DFT-r2SCAN gives PdNiSn2 (P4mm) (+1.5% biaxial strain in the (001) plane) a volume of 18.4 Å³/atom.